Crystal, Case, Method, Remark, "In 3d chemical shift in binding energy, referenced to the average of all In sites in the defect-free film [eV]"
amorphous InGaZnO4 of low density (4.75 g/cm³), "In atom (with a share of the trapped electrons; neighbours O at 2.19 and 2.44 Å; nearest metal Zn at 3.35 Å; 2.91 Å from the defect) at an O vacancy holding one H (charge -1; as H on metal; the missing O was bonded to 3 In; nearest metals In at 2.0 Å, In at 2.6 Å, In at 2.9 Å, Zn at 3.1 Å and In at 3.6 Å)", LAK ΔSCF on r2SCAN geometries, "not checked against measurements; a learned potential made the glass; metals trap two of the electrons, and in HSE06 such forms are almost never as stable as charge +1; without the cell's charged background, about 0.2 eV higher per unit of positive charge", 0.21